Simulation summary

At the HSE06-D3(BJ)//r2SCAN+rVV10 level, the reaction Si(HCOO)* + HCOOH(g) → Si(HCOO)2* + H* (on O) at a top Si atom (originally bonded to 4 O) on amorphous SiO2 with 1.4 free OH per nm² (1.45 nm² cell) (remark: not checked against measurements; a state may be metastable; another Si also takes a fifth neighbour, which the equation doesn't show; one patch of a glass that a learned potential made; the site is in a strained three-membered ring; the surface is metastable, as it has a lower form) shows a ligand uptake energy (negative = exothermic) of -0.54 eV.
According to RPBE//r2SCAN+rVV10, the reaction Al* + F* + SiI4(g) → AlI* + SiFI3(g) at a top Al atom (originally bonded to 3 F and 3 O) on fluorinated alpha-Al2O3(0001), 10.2 F/nm² (with surface reconstruction, 1.37 nm² surface cell) (remark: not checked against measurements; the surface has many rebuilt forms, and lower ones may exist) has a ligand uptake energy (negative = exothermic) of -0.38 eV.
According to HSE06-D3(BJ)//r2SCAN+rVV10, the reaction Zr(C2H5)3* + F* + Zn(C2H5)2(g) → Zr(C2H5)4* + ZnF(C2H5)(g) at a top Zr atom (originally bonded to 6 F; already out on the surface, 6.4 Å from its lattice site) on fluorinated (-111) facet of m-ZrO2 carrying 18.0 F per square nanometre (with surface reconstruction, 1.33 nm² surface cell) (remark: not checked against measurements; includes a rearrangement of the surface; the surface has many rebuilt forms, and lower ones may exist; the surface is metastable, as it has a lower form) has a ligand uptake energy (negative = exothermic) of 1.61 eV.
According to ωB97M-V//r2SCAN+rVV10, the reaction Sn* + Hdmae(g) → Sn(dmae)* + H* (on O) (dmae = 2-dimethylaminoethoxide) at a top Sn atom (originally bonded to 5 O) on (110) face of rutile SnO2 without adsorbates (1.29 nm^2 surface supercell) (remark: not checked against measurements; a state may be metastable; sensitive to the slab's thickness) has a ligand uptake energy (negative = exothermic) of -3.55 eV.